First-principles data

| Compound | Space group | Case | Theory | Result |
|---|---|---|---|---|
| AsP2 | P21/m | - | PBE+D3(BJ) | calculated VBM–CBM gap 0.00 eV |
| Mo2Re2ZnAl | Cm | +3.6% (100) biaxial strain, out-of-plane dimension fixed | DFT (PBE) | density of states within about 0.2 eV of the Fermi energy 0.583 states/eV per atom; strain energy per atom 54.83 meV atom⁻¹; avg. in-plane stress (+ = tension) 14.84 GPa |